| Crystal | Space group | System | Theory | Remark | Result |
|---|---|---|---|---|---|
| Ba2PbSnO6 | P4/mmm | +1% biaxial strain in the (001) plane | GGA-PBEsol | doubtful | electronic DOS in a window of about ±0.2 eV centered on the Fermi energy 0.054 states/eV per atom |
| ordered In0.75Ga0.25Te0.5Se0.5 | P3m1 | -0.8% isotropic strain within the (0001) plane | HSE06@PBE | doubtful: a single step from semilocal orbitals may not be sound here | theoretical VBM–CBM gap 0.0 eV |
| cesium antimonide (CsSb2) | Fd-3m | - | r²SCAN | - | bulk modulus 32 GPa |
| nickel zinc oxide (Ni4ZnO5) | Immm | +2% isotropic strain within the (001) plane | SevenNet-0 (machine-learned potential) | - | V/N 10 Å³/atom |
| zirconium cobalt bismuth antimonide (Zr2Co2BiSb) | R3m | - | GGA-PBE | - | average electron effective mass 1.71 m_e |
| hafnium boride (HfB2) | P6/mmm | in the TaB2 lattice | r²SCAN | - | electronic DOS in a window of about ±0.2 eV centered on the Fermi energy 0.094 states/eV per atom |
| ordered Nb0.5Ta0.5N | P-6m2 | P-6m2-type order, 25% pairs of dissimilar atoms | LDA | - | electronic DOS in a window of about ±0.4 eV centered on the Fermi energy 0.126 states/eV per atom |
| titanium chromium nitride (TiCrN2) | P3m1 | uniaxial strain ε = -0.75% along [0001] | GGA-PBE | - | magnetization M 0.5 μB/atom |
| Cd2Zn2S3Se | P3m1 | - | GGA-PBE | - | direction-averaged hole mass m_h (harmonic mean) 0.319 m_e; modulus of rigidity (Hill average) 21.68 GPa; Hill Young's modulus E_H 57.72 GPa; elastic tensor component C11 85.49 GPa; elastic tensor component C12 44.04 GPa |
| wurtzite ZnTe | - | - | revPBE+D3 | - | lowest q = 0 optical phonon frequency ν_opt (minus sign if imaginary) 34.97 1/cm |
| CdHgSeTe | Pmm2 | -3% biaxial strain in the (001) plane, other dimensions held | PET-OMat-S (machine-learned potential) | - | energy relative to the unstrained structure 16.65 meV per atom; average in-plane stress (tensile positive) -2.840 GPa |
| MgZnTi2O6 | Cm | - | rigid-ion Morse (force field) | doubtful: it relaxed to a cell whose proportions differ from the given one's by over 8% | lowest q = 0 optical phonon frequency ν_opt (minus sign if imaginary) 113.9 1/cm |